monoclinic RbPdRu₂O₈ (No. 12); HSE; calculated band gap: 1.14 eV
monoclinic Ag₃Bi₈S₁₃ (No. 12); r2SCAN+rVV10; calculated band gap: 0.00 eV